With HSE06, we obtain for a (01-12)-oriented surface of ordered Hg0.5Cd0.5O (No. 166) (terminated by O over HgCd, from the bulk band edges) an electron affinity of 4.4 eV.

With r2SCAN+rVV10, we obtain for the (110) surface of Cd3BeTe4 (P-43m) (ending in Te over 2 Cd, from the bulk band edges) an electron affinity of 3.8 eV.